DFT results

Q: What does rev-vdW-DF2 give for adsorbed CH₃CH(CH₃)CH₃ on the Al-terminated ZrAl₃(110) slab in the D0₂₃ structure?
A: The C-C bond length within the adsorbate is 1.53 Å.